With PBEsol on HSE06 geometries, we obtain for F_O–F_i in monoclinic HfO2 (space group P2_1/c) (charge -1, spin 1/2, on the O site with 3 Hf at a mean 2.08 Å, about C1 symmetry, nucleus: F with 3 Hf at 2.18 to 2.30 Å, 1 F at 2.23 Å and 1 O at 2.39 Å, part of the defect, 2.3 Å from the atom with the most spin) (remark: in a test radical the isotropic part was over 25% off the all-electron value) a ¹⁹F isotropic hfc constant of 6.92 MHz and an anisotropic ¹⁹F hyperfine constant b (A∥ = a + 2b) of 5.32 MHz. Calculations on F_O–Vac_In in bixbyite In2O3 (charge -1, spin 1/2, on the In site with 6 O at a mean 2.19 Å, about C1 symmetry, nucleus: F with 3 In at 2.21 to 2.31 Å, part of the defect, 4.61 Å from the atom with the most spin) with PBEsol on HSE06 geometries (remark: this charge is never the stable one; in a test radical the isotropic part was over 25% off the all-electron value) yield a ¹⁹F isotropic hfc constant of -0.28 MHz and an anisotropic ¹⁹F hyperfine constant b (A∥ = a + 2b) of 0.88 MHz. With HSE06, we obtain for F_O–F_i in α-quartz SiO2 (charge -1, spin 1/2, about C1 symmetry, nucleus: F with 1 Si at 1.67 Å, part of the defect, 2.8 Å from the atom with the most spin) (remark: this charge is never the stable one; in a test radical the isotropic part was over 25% off the all-electron value) a ¹⁹F isotropic hfc constant of 214 MHz and an anisotropic ¹⁹F hyperfine constant b (A∥ = a + 2b) of 66.5 MHz. With DD-PBE0 on HSE06 geometries, we obtain for C_i–F_i in diamond cubic Si (space group Fd-3m) (charge 0, spin 1/2, about Cs symmetry, nucleus: F with 1 Si at 1.66 Å, part of the defect, 2.7 Å from the atom with the most spin) (remark: sensitive to the k-mesh; rough, as it's sensitive to the k-mesh) a ¹⁹F isotropic hfc constant of -5.73 MHz and an anisotropic ¹⁹F hyperfine constant b (A∥ = a + 2b) of 1.20 MHz.